| compound | space group | system | theory | remark | result |
|---|---|---|---|---|---|
| Al2MnCu | P4/mmm | (110) surface, 4.0 Å film | r2SCAN meta-GGA | - | density of states within about 0.2 eV of the Fermi level 0.496 states/eV per atom; spin polarisation near the Fermi level -56.19 %; largest spin moment on one atom 3.507 μB |
| (100) orthorhombic IrWO4 surface | #65 | slab thickness = 6.6 Å | DFT (PBE) | - | mean distance to the nearest neighbour 1.936 Å; distance between the film's outermost nuclei 6.360 Å; shortest distance between two atoms 1.802 Å |
| tetragonal LiH2N | #138 | Mn-for-Li substitution (Mn_Li), Mn doping level: 25% | HSEsol | doubtful: the moment doesn't fit the electron count, so bands are partly filled on this k-mesh | calculated widest gap near the Fermi level 1.274 eV; calculated gap between filled and empty levels 0.000 eV; net spin moment of the cell 4.126 μB; largest spin moment on one atom 3.758 μB |
| (11-20) rhombohedral CdLi4P2 surface | #166 | slab thickness = 8.7 Å | DFT (PBE) | - | surface energy 0.48 J/m² |
| trigonal ordered Mg0.5Hg0.5Se0.5Te0.5 | #156 | neutral O interstitial defect (O_i), 36-site supercell | DFT (PBE) | doubtful | net spin moment of the cell 0.186 μB; largest spin moment on one atom 0.050 μB |
| (100) monoclinic ordered Ta0.5Nb1.5VC3 surface | #12 | slab thickness = 13.8 Å | r2SCAN meta-GGA | - | work function 4.06 eV |
| cubic ordered GaAs0.75P0.25 | #215 | neutral H interstitial defect (H_i), 32-site supercell | TASK | - | net spin moment of the cell 1 μB; largest spin moment on one atom 0.179 μB |
| (110) diamond cubic Si surface | - | 5.8-Å-thick slab passivated with hydrogen | DFT (PBE) | - | ionization potential 4.89 eV |
| ordered NbAs1.5P0.5 | - | (010) thin film, approximately 8 Å thick, indexed in the ordered unit cell, with Bi on the outermost As sites | DFT (PBEsol) | - | density of states within about 0.2 eV of the Fermi level 0.516 states/eV per atom |
| (010) orthorhombic Pb2SnSiCGe3 surface | #38 | slab thickness = 12.4 Å | DFT (PBEsol) | - | work function 4.41 eV |
| (100) tetragonal AlLaCaO4 surface | #107 | slab thickness = 5.6 Å | MACE-MPA-0 (machine-learned potential) | - | surface energy 1.38 J/m² |
| Co2NiSi6 | C2/m | Zn substituting for Si (next to 4 Co), 1 in 24 | r2SCAN meta-GGA | - | density of states within about 0.4 eV of the Fermi level 0.274 states/eV per atom |